First-principles data

monoclinic promethium sesquioxide by r²SCAN -> mean electron mass 1.30 electron masses